crystal  system  theory  remark  ΔE_B(I 3d5/2) relative to Si-bonded I in SiI4 gas with the surface's pre-adsorption work function added [eV]
H-covered Ru(0001) (θ = 1 ML, fcc sites)  I atom (in I3Si; bonded to Si; one of 3 alike) of reacted SiI4 (split into I3Si (on Ru) and I (on Ru)), surface concentration Γ = 0.99 nm⁻²  PBEsol ΔSCF on r2SCAN+rVV10 geometries  not checked against measurements; other products may be lower  -2.23